DFT results

Formula, Symmetry, expt., Method, Result
C₁₀H₆B₂N₄F₄, No. 12, -, r2SCAN+rVV10 shifted to the HSE06 gap, RI at 589 nm (51° from the c axis) 1.47; refractive index along the b axis at 589 nm 1.72; index of refraction at 589 nm along a principal axis tilted 38° from a 2.07
Rb₄Ce₃BiS₈, No. 166, -, r2SCAN+rVV10 shifted to the HSE06 gap, n(E ⊥ c) at 589 nm 2.17; refractive index nc at 589 nm 2.05
C₇H₄N₄S, No. 14, -, r2SCAN+rVV10 shifted to the HSE06 gap, index of refraction at 589 nm along a principal axis tilted 40° from a 1.54; RI at 589 nm (41° from the c axis) 2.20; refractive index along the b axis at 589 nm 2.22
MgMnSi2O6, C2/c, "MgMnSi2O6 (kanoite, P21/c): refractive index 1.717 (at 589 nm, middle principal value, natural, Mn1.02Mg0.88Fe0.10)", r2SCAN+U shifted to the HSE06 gap, index of refraction at 589 nm along a principal axis tilted 28° from a 1.66; refractive index along the b axis at 589 nm 1.67; RI at 589 nm (50° from the c axis) 1.67
Rb₂WI₂Br₄, No. 139, -, r2SCAN+U+rVV10 shifted to the HSE06 gap, n(E ⊥ c) at 589 nm 2.38; refractive index nc at 589 nm 2.23
C₁₆H₁₀Fe₄O₁₂S₄, No. 2, -, r2SCAN+rVV10 shifted to the HSE06 gap, index of refraction at 589 nm along a principal axis tilted 13° from a 1.97; RI at 589 nm (30° from the c axis) 2.03; refractive index for 589 nm light polarised at an angle of 19° to the b-axis 2.13
KAgSn₂Cl₆, No. 1, -, r2SCAN+rVV10 shifted to the HSE06 gap, index of refraction at 589 nm along a principal axis tilted 39° from a 2.01; RI at 589 nm (42° from the c axis) 2.06; index of refraction at 589 nm along a principal axis tilted 54° from a 2.10
Rb₂NaUS₄, No. 10, -, r2SCAN+rVV10 shifted to the HSE06 gap, RI at 589 nm (52° from the c axis) 2.08; refractive index along the b axis at 589 nm 2.30; index of refraction at 589 nm along a principal axis tilted 34° from a 2.39
α-NaCuPO₄, -, -, r2SCAN shifted to the HSE06 gap, RI at 589 nm (along a) 1.71; refractive index along the b axis at 589 nm 1.68; refractive index nc at 589 nm 1.73
C22H22N2O6, P-1, -, r2SCAN+rVV10 shifted to the HSE06 gap, refractive index for 589 nm light polarised at an angle of 45° to the b-axis 1.58; RI at 589 nm (25° from the c axis) 1.82; refractive index for 589 nm light polarised at an angle of 46° to the b-axis 1.85
Ra₂LaPaO₆, No. 12, -, r2SCAN shifted to the HSE06 gap, refractive index along the b axis at 589 nm 1.98; refractive index at 589 nm for light polarized almost perpendicular to the bc plane 1.98; RI at 589 nm (5° from the c axis) 2.00
C12H15N3O4, P1, -, r2SCAN+rVV10 shifted to the HSE06 gap, refractive index for 589 nm light polarised at an angle of 24° to the b-axis 1.55; index of refraction at 589 nm along a principal axis tilted 17° from a 1.74; RI at 589 nm (43° from the c axis) 2.03
Hg₂VF₈, No. 12, -, r2SCAN+U shifted to the HSE06 gap, refractive index along the b axis at 589 nm 1.68; index of refraction at 589 nm along a principal axis tilted 51° from a 1.76; RI at 589 nm (31° from the c axis) 1.81
Na₂Co(H₂P₂O₇)₂·4H₂O, No. 11, -, r2SCAN+U+rVV10 shifted to the HSE06 gap, n(589 nm) for E ⊥ bc 1.51; refractive index nc at 589 nm 1.54; refractive index along the b axis at 589 nm 1.55
lithium vanadium pyrophosphate (LiVP₂O₇), No. 4, -, r2SCAN+U shifted to the HSE06 gap, refractive index approximately perpendicular to (001) at a wavelength of 589 nm 1.66; refractive index along the b axis at 589 nm 1.68; index of refraction at 589 nm along a principal axis tilted 6° from a 1.71
Cs₂PtI₄, No. 139, -, r2SCAN+rVV10 shifted to the HSE06 gap, n(E ⊥ c) at 589 nm 2.07; refractive index nc at 589 nm 1.77
TlAgHgS₂, No. 12, -, r2SCAN+rVV10 shifted to the HSE06 gap, RI at 589 nm (16° from the c axis) 3.08; index of refraction at 589 nm along a principal axis tilted 26° from a 3.49; refractive index along the b axis at 589 nm 3.63
MnMoF5, C2/c, -, r2SCAN+U shifted to the HSE06 gap, RI at 589 nm (3° from the c axis) 1.56; refractive index along the b axis at 589 nm 1.60; refractive index at 589 nm for light polarized almost perpendicular to the bc plane 1.61
CsTlNbBr₆, No. 15, -, r2SCAN+rVV10 shifted to the HSE06 gap, RI at 589 nm (27° from the c axis) 1.98; refractive index along the b axis at 589 nm 1.99; index of refraction at 589 nm along a principal axis tilted 22° from a 2.08
LiNbO3-type LiUO₃, -, -, r2SCAN+U shifted to the HSE06 gap, n(E ⊥ c) at 589 nm 2.10; refractive index nc at 589 nm 2.13
YSe3O9, Cc, -, r2SCAN shifted to the HSE06 gap, index of refraction at 589 nm along a principal axis tilted 6° from a 1.82; refractive index approximately perpendicular to (001) at a wavelength of 589 nm 2.13; refractive index along the b axis at 589 nm 2.76
C₃H₆KO₇P, No. 19, -, r2SCAN+rVV10 shifted to the HSE06 gap, RI at 589 nm (along a) 1.56; refractive index along the b axis at 589 nm 1.50; refractive index nc at 589 nm 1.53
AgZn₂GaSe₄, No. 121, -, r2SCAN shifted to the HSE06 gap, n(E ⊥ c) at 589 nm 2.86; refractive index nc at 589 nm 2.84
BaAcO2Br, I4mm, -, r2SCAN+rVV10 shifted to the HSE06 gap, n(E ⊥ c) at 589 nm 1.99; refractive index nc at 589 nm 1.94
LiSrBiS₃, No. 11, -, r2SCAN shifted to the HSE06 gap, index of refraction at 589 nm along a principal axis tilted 34° from a 2.80; RI at 589 nm (47° from the c axis) 2.92; refractive index along the b axis at 589 nm 2.94
palladium diselenide (PdSe₂), No. 15, -, r2SCAN shifted to the HSE06 gap, RI at 589 nm (7° from the c axis) 4.31; refractive index along the b axis at 589 nm 5.38; refractive index at 589 nm for light polarized almost perpendicular to the bc plane 5.78
YSb₃Se₆, No. 11, -, r2SCAN+rVV10 shifted to the HSE06 gap, index of refraction at 589 nm along a principal axis tilted 16° from a 3.93; RI at 589 nm (27° from the c axis) 4.15; refractive index along the b axis at 589 nm 4.20
Li₄SmDy₃S₈, No. 166, -, r2SCAN shifted to the HSE06 gap, n(E ⊥ c) at 589 nm 2.50; refractive index nc at 589 nm 2.38
Ba₂Ca₂BiSbS, No. 107, -, r2SCAN+rVV10 shifted to the HSE06 gap, n(E ⊥ c) at 589 nm 3.88; refractive index nc at 589 nm 3.74
C₄H₅DyN₂O₇S, No. 14, -, r2SCAN+rVV10 shifted to the HSE06 gap, refractive index along the b axis at 589 nm 1.61; RI at 589 nm (32° from the c axis) 1.79; index of refraction at 589 nm along a principal axis tilted 49° from a 1.82
Li2AgSbBr6, R3, -, r2SCAN+rVV10 shifted to the HSE06 gap, n(E ⊥ c) at 589 nm 2.38; refractive index nc at 589 nm 2.37
BaUO3, Imma, -, r2SCAN+U shifted to the HSE06 gap, RI at 589 nm (along a) 2.10; refractive index along the b axis at 589 nm 2.11; refractive index nc at 589 nm 2.10